When RuSi (ruthenium monosilicide) in Pm-3m (under (110)[1-10] shear, all other stress components relaxed) is calculated with r²SCAN, the τ_true at shear strain γ = 1.4% is 2.77 GPa, the τ_true at shear strain γ = 3.5% is 6.92 GPa, the τ_true at shear strain γ = 7% is 13.7 GPa and the τ_true at shear strain γ = 10.5% is 18.7 GPa.
We ran r²SCAN on NbAl3 (niobium trialuminide) in I4/mmm (D0₂₂, shear (110)/[1-10], all other stress components relaxed) (remark: past the first instability in r2SCAN) and found that its τ_true at shear strain γ = 19.2% is 12.7 GPa, its τ_true at shear strain γ = 20.2% is 12.8 GPa, its τ_true at shear strain γ = 21% is 12.7 GPa, its τ_true at shear strain γ = 21.9% is 12.6 GPa, its τ_true at shear strain γ = 22.8% is 12.1 GPa and its τ_true at shear strain γ = 24.5% is 11.0 GPa.
We ran GGA-PBEsol on Fe in Im-3m (in shear on (110) along [001], other stresses relaxed) (remark: functionals differ widely for this metal) and found that its τ_true at shear strain γ = 21% is 18.5 GPa.
When TiAl in P4/mmm (L10 structure, in shear on (111) along [11-2], other stresses relaxed) is calculated with r²SCAN (remark: run without spin, though a magnetic state lies lower at the highest stress; past the first instability in r2SCAN), the τ_true at shear strain γ = 14% is 5.07 GPa, the τ_true at shear strain γ = 17.5% is 5.65 GPa, the τ_true at shear strain γ = 21% is 5.85 GPa, the τ_true at shear strain γ = 22.8% is 5.72 GPa and the τ_true at shear strain γ = 24.5% is 5.40 GPa.
We ran GGA-PBEsol on NiAl in Pm-3m (in shear on (110) along [1-10], other stresses relaxed) and found that its τ_true at shear strain γ = 21% is 6.32 GPa, its τ_true at shear strain γ = 24.5% is 7.41 GPa, its τ_true at shear strain γ = 28% is 8.42 GPa, its τ_true at shear strain γ = 31.5% is 9.63 GPa, its τ_true at shear strain γ = 35% is 11.3 GPa and its τ_true at shear strain γ = 38.5% is 13.3 GPa.
When an ordered substitutional alloy with S occupying 1/16 of the Ge sites in Ge (germanium) in Fd-3m (cell formula Ge15S, SG F-43m, charge 0, shear plane (111), shear direction [11-2], other σ_ij = 0) is calculated with GGA-PBEsol, the τ_true at shear strain γ = 21% is 3.01 GPa, the τ_true at shear strain γ = 24.5% is 3.17 GPa, the τ_true at shear strain γ = 26.2% is 3.20 GPa and the τ_true at shear strain γ = 28% is 3.22 GPa.
When GaSb (gallium(III) antimonide) in F-43m (under (110)[1-10] shear, all other stress components relaxed) is calculated with r²SCAN, the τ_true at shear strain γ = 21% is 4.17 GPa, the τ_true at shear strain γ = 24.5% is 4.40 GPa, the τ_true at shear strain γ = 28% is 4.56 GPa, the τ_true at shear strain γ = 31.5% is 4.55 GPa, the τ_true at shear strain γ = 35% is 4.52 GPa and the τ_true at shear strain γ = 38.5% is 4.45 GPa.
We ran RPBE on ZrN (zirconium mononitride) in Fm-3m (relaxed shear on the (110) plane in the [1-10] direction at a fixed hydrostatic pressure of −2 GPa, stress and strain measured from equilibrium at that pressure) and found that its τ_true at shear strain γ = 1.4% is 2.50 GPa, its τ_true at shear strain γ = 3.5% is 6.28 GPa, its τ_true at shear strain γ = 7% is 12.4 GPa and its τ_true at shear strain γ = 10.5% is 17.5 GPa.
We ran GGA-PBEsol on SnO2 (stannic oxide) in P42/mnm (rutile-type structure, shear on (001) along [010], other stresses relaxed) and found that its τ_true at shear strain γ = 21% is 16.1 GPa, its τ_true at shear strain γ = 24.5% is 18.0 GPa, its τ_true at shear strain γ = 28% is 19.8 GPa, its τ_true at shear strain γ = 31.5% is 21.5 GPa, its τ_true at shear strain γ = 33.2% is 22.0 GPa and its τ_true at shear strain γ = 35% is 21.9 GPa.
When Ga2O3 (gallia) in R-3c (α-Al2O3 structure type, shear plane (0001), shear direction [1-100], other σ_ij = 0) is calculated with RPBE, the τ_true at shear strain γ = 1.4% is 0.84 GPa, the τ_true at shear strain γ = 3.5% is 2.05 GPa, the τ_true at shear strain γ = 7% is 3.84 GPa, the τ_true at shear strain γ = 10.5% is 5.16 GPa, the τ_true at shear strain γ = 14% is 5.82 GPa and the τ_true at shear strain γ = 17.5% is 5.89 GPa.
When Re (rhenium) in P63/mmc (under (10-10)[-12-10] shear, all other stress components relaxed) is calculated with RPBE (remark: in r2SCAN the structure is unstable, or nearly so, even before it's strained), the τ_true at shear strain γ = 19.2% is 14.3 GPa and the τ_true at shear strain γ = 21% is 13.9 GPa.
When Ni (nickel) in Fm-3m (under (111)[1-10] shear, all other stress components relaxed) is calculated with GGA-PBEsol, the τ_true at shear strain γ = 1.4% is 1.18 GPa, the τ_true at shear strain γ = 3.5% is 2.88 GPa, the τ_true at shear strain γ = 7% is 5.23 GPa, the τ_true at shear strain γ = 10.5% is 6.75 GPa, the τ_true at shear strain γ = 12.2% is 7.13 GPa and the τ_true at shear strain γ = 14% is 7.22 GPa.
We ran RPBE on VN (vanadium mononitride) in Fm-3m (under (111)[11-2] shear, all other stress components relaxed) (remark: in r2SCAN the structure is unstable, or nearly so, even before it's strained) and found that its τ_true at shear strain γ = 42% is 41.0 GPa, its τ_true at shear strain γ = 45.5% is 41.9 GPa, its τ_true at shear strain γ = 49% is 42.4 GPa, its τ_true at shear strain γ = 52.5% is 42.1 GPa and its τ_true at shear strain γ = 56% is 41.5 GPa.
When PtAl2 (platinum dialuminide) in Fm-3m (fluorite structure, (110)[1-10] shear, other stress components relaxed) is calculated with RPBE (remark: past the peak, where the crystal may have given way; past the first instability in r2SCAN), the τ_true at shear strain γ = 43.8% is 13.4 GPa.
We ran r²SCAN on BeTe (beryllium telluride) in F-43m (under (111)[11-2] shear, all other stress components relaxed) and found that its τ_true at shear strain γ = 1.4% is 0.50 GPa, its τ_true at shear strain γ = 3.5% is 1.19 GPa, its τ_true at shear strain γ = 7% is 2.25 GPa, its τ_true at shear strain γ = 10.5% is 3.16 GPa, its τ_true at shear strain γ = 14% is 3.94 GPa and its τ_true at shear strain γ = 17.5% is 4.59 GPa.
When ZrO2 (zirconium oxide) in Pca21 (polar orthorhombic, axes b < c < a, shear on the (110) plane along [001], other stress components relaxed) is calculated with r²SCAN (remark: past the peak, where the crystal may have given way), the τ_true at shear strain γ = 8.3% is 5.35 GPa.